Computed values

According to r2SCAN+U, WP₃O₉ (space group Cc, No. 9) has a B0 of 52 GPa.

At the r²SCAN level, BaF₃ (space group P2₁/m, No. 11) shows a B0 of 50 GPa.

According to r2SCAN+rVV10, C₂₂H₂₂O₄ (space group P-1, No. 2) has a B0 of 14 GPa.

At the r²SCAN level, Cu2AlBSe4 (space group I-4) shows a B0 of 83 GPa.

According to r²SCAN, Pd₃Ag₂Zn (space group Cmmm, No. 65) has a B0 of 142 GPa.

At the r²SCAN level, BaLaON (space group Pmc2₁, No. 26) shows a B0 of 57 GPa.

At the r²SCAN level, Sc₉Al₃O₂ (space group P-3m1, No. 164) shows a B0 of 91 GPa.

At the r²SCAN level, NbW7 (space group P4/mmm) shows a B0 of 300 GPa.